At the DFT-HSE06 level, the Ti_Hf–C_O complex in HfO2 (space group Pca21) (charge -1, spin 1/2, on the O site with 3 Hf at a mean 2.10 Å, about C1 symmetry, nucleus: Hf with 6 O at 2.03 to 2.29 Å and 1 C at 2.25 Å, 2.25 Å from the atom with the most spin) (remark: this charge is never the stable one; the electron may be partly the host's own) shows a net spin on the atom (in its Voronoi cell) of 0.009 electrons and a net d spin on the atom (in its PAW sphere) of 0.005 electrons.